r2SCAN ΔSCF on r2SCAN+rVV10 geometries run on O-precovered Ru(0001) (0.25 ML, hcp sites, 2×2), Ga atom (in C4H10Ga; bonded to 2 C, and to 3 Ru of the surface) of reacted GaEt3 (split into C4H10Ga (on Ru) and C2H5 (on Ru)), coverage 0.99 × 10¹⁴ cm⁻² (remark: not checked against measurements; other products may be lower) finished: core-level Ga 2p3/2 binding-energy shift (relative to Ga bonded to 3 C in gaseous GaEt3, after adding the adsorbate-free surface's work function) = -1.63 eV, initial-state part of the Ga 2p3/2 shift (relative to Ga bonded to 3 C in gaseous GaEt3, after adding the adsorbate-free surface's work function) = 1.36 eV, final-state (screening) part of the Ga 2p3/2 shift (relative to Ga bonded to 3 C in gaseous GaEt3, after adding the adsorbate-free surface's work function) = -2.99 eV
r²SCAN run on ZnO (zinc monoxide) (P6₃mc), threading edge dislocation (TED), Burgers vector 1/3⟨11-20⟩, line along [0001], glide plane (1-100), core structure: 8 ring, dipole array with cores 18 Å apart (remark: the same calculation in HSE06 missed its lab check) finished: energy of the highest occupied state above the bulk valence band maximum, for a bulk band gap of 1.26 eV = 0.18 eV, energy of the lowest empty state with respect to the top of the bulk valence band, at a bulk energy gap of 1.26 eV = 1.18 eV
rev-vdW-DF2//r2SCAN+rVV10 run on Cu (111), bare, reaction HfCp2Me2 → HfC11H13* + CH3* (HfCp2Me2 = bis(cyclopentadienyl)dimethylhafnium), surface cell area 0.88 nm² (remark: r2SCAN+rVV10 missed its lab check on barriers; from a constrained structure, not a true saddle) finished: activation barrier relative to the adsorbed state = 0.75 eV, transition-state energy relative to the separated reactants = 0.06 eV
RPBE//rev-vdW-DF2 run on reaction Mo(PF3)6(g) + 18 chd(g) → Mo(s) + 18 C6H6(g) + 6 PH3(g) + 18 HF(g), chd: 1,3-cyclohexadiene (remark: this method missed its lab check, putting depositions too far uphill) finished: ΔE_rxn (electronic) = 3.21 eV, Δ_rG at 200 °C, p_i = 1 bar for every gas = -14.40 eV, Δ_rG at 300 °C, p_i = 1 bar for every gas = -17.56 eV, Δ_rG at 400 °C, p_i = 1 bar for every gas = -20.75 eV
rev-vdW-DF2 run on SiClI₂ adsorbed on the (010) surface of ScSi with mixed Sc/Si termination (lattice parameters c < a < b) (remark: the program warned about an electronic state) finished: shortest adsorbate-to-substrate Si–Sc bond distance = 2.72 Å, shortest adsorbate-to-substrate I–Sc bond distance = 2.92 Å, Cl-Si bond length of the adsorbed species = 2.13 Å, max. Si-I bond length (adsorbate) = 2.83 Å
transition-state theory on optB88-vdW//r2SCAN+rVV10 run on amorphous HfO₂ surface bearing 6.7 OH groups per nm², reaction [C2H5S]* + HfCl4 → Cl* + [C2H5S]HfCl3 at a full inhibitor layer of ethanethiol (bound by EtSH + OH* → C2H5S* + H2O; 3.3 per nm²), less one molecule per cell,, supercell area 1.19 nm², p_gas = 10 Pa (remark: not checked against measurements; from a constrained structure, not a true saddle; in the adsorbed product the ligand only bridges to the surface; one patch of a glass that a learned potential made; the true top may be higher; with estimated vibrations) finished: base-10 logarithm of the per-site net rate in s⁻¹ at 150 °C, assuming no competing reactions = -5.2, base-10 logarithm of the per-site net rate in s⁻¹ at 250 °C, assuming no competing reactions = -0.4, base-10 logarithm of the per-site net rate in s⁻¹ at 350 °C, assuming no competing reactions = 2.8
ωB97X-D3(BJ) run on gaseous InMe(CF3)⁻, singlet, anion of: methyl(trifluoromethyl)indium finished: shortest center-to-ligand In-C distance = 2.264 Å, longest In–C distance from the central atom to a ligand = 2.394 Å, C–In–C interatomic angle = 89 °
LAK run on RuSb (Pnma) (remark: not checked against measurements) finished: ballistic-limit conductance per cross-sectional area, current crossing the (111) plane = 0.654 ×10¹⁵ S/m², orientation-averaged ballistic conductance per unit area = 0.600 ×10¹⁵ S/m²
r²SCAN run on low-density a-InGaZnO₄ model with ρ = 4.75 g·cm⁻³, In atom (bonded to 5 O; 2.83 Å from the defect) at interstitial H (charge +1; as a hydroxyl; nearest metals Ga at 2.5 Å, In at 2.8 Å, In at 2.9 Å, In at 3.0 Å and In at 3.0 Å) (remark: such values missed their lab check, which had only other elements; a learned potential made the glass; includes a lasting rearrangement of the glass) finished: C_Q (e²qQ/h) of ¹¹⁵In = 441 MHz, asymmetry parameter η of the electric field gradient tensor = 0.71
rev-vdW-DF2 run on a vacancy of Sn in free-standing monolayer SnS (puckered) (remark: one charge is never the lowest in HSE06 (negative U); such values missed their lab check) finished: trap level E_t − E_v (0/-) = 0.47 eV, trap depth E_c − E_t (0/-) = 1.04 eV, charge-state transition energy E(0/-1) on the absolute vacuum scale = -4.32 eV, trap level E_t − E_v (-/2-) = 0.74 eV, trap depth E_c − E_t (-/2-) = 0.76 eV, charge-state transition energy E(-1/-2) on the absolute vacuum scale = -4.05 eV
transition-state theory on optB88-vdW//r2SCAN+rVV10 run on Si(100)-(2×1), with one H on each dimer atom, reaction [C4H9O3P]H* + Hf(NMe2)4 → [C4H9O3P]Hf(NMe2)3* + HNMe2 (Hf(NMe2)4 = tetrakis(dimethylamido)hafnium) at a full inhibitor layer of butylphosphonic acid (bound by BuPO3H2 + H* → PC4H10O3* + H2; 5.1 per nm²), 1.18 nm² cell, gas at 10 Pa (remark: not checked against measurements; from a constrained structure, not a true saddle; with estimated vibrations) finished: Arrhenius activation energy at 250 °C, relative to the adsorbed state = 4.53 eV, log k (base 10, k in s⁻¹) for the surface reaction from the adsorbed state at 250 °C = -33.8, log10 of the reactive sticking probability at 250 °C = -43.4
r²SCAN run on amorphous mixed oxide of indium, gallium and zinc in the atomic proportions 3:1:2, O atom (bonded to 1 In and 3 Zn; 3.68 Å from the defect) at interstitial H (charge -1; as H on metal; nearest metals Zn at 1.7 Å, In at 1.9 Å, In at 2.8 Å, Zn at 3.0 Å and Zn at 3.2 Å) (remark: such values missed their lab check; a learned potential made the glass; usually not the lowest form at this charge; includes a lasting rearrangement of the glass; the sign means little, as η is near 1) finished: ¹⁷O NMR quadrupolar coupling parameter C_Q = 3.26 MHz, asymmetry parameter η of the electric field gradient tensor = 0.91
r²SCAN run on rutile GeO2 (P42/mnm), vacancy of Ge next to a vacancy of O, in its lowest form at each charge (remark: the supercell may bias an open shell's anisotropy; not checked against measurements) finished: lowest eigenvalue of the elastic dipole tensor in charge state -1, with the Fermi level at the VBM (positive for lattice expansion) = -2.0 eV, elastic dipole P_mid (intermediate eigenvalue, positive for outward expansion of the crystal), charge -1, E_F = VBM = 3.6 eV, largest principal value of the elastic dipole tensor in charge state -1 with the Fermi level at the VBM (positive for lattice expansion) = 13.2 eV
ωB97M-V//ωB97X-D3(BJ) run on the gas-phase dissociation SFCl⁺ → SF + Cl⁺ (remark: not checked against measurements) finished: energy of dissociation at 0 K = 6.19 eV
rev-vdW-DF2 run on SiFI₂ on the Si-terminated (10-12) surface of TaSi₂ (remark: some starts fell apart, so it may be short-lived) finished: shortest adsorbate-to-substrate Si–Ta bond distance = 2.56 Å, shortest adsorbate-to-substrate I–Si bond distance = 3.10 Å, shortest adsorbate-to-substrate I–Ta bond distance = 3.11 Å, F-Si bond length of the adsorbed species = 1.62 Å, max. Si-I bond length (adsorbate) = 2.69 Å
transition-state theory on rev-vdW-DF2//r2SCAN+rVV10 run on bare W(110), reaction Zr(NMe2)4 → Zr(NMe2)3* + NMe2* (Zr(NMe2)4 = tetrakis(dimethylamido)zirconium), 1.13 nm² cell, gas at 10 Pa (remark: this method missed its lab check on sticking probabilities; a higher saddle may lie on the way; crowded by its periodic images; with estimated vibrations) finished: log k (base 10, k in s⁻¹) for the surface reaction from the adsorbed state at 250 °C = 9.6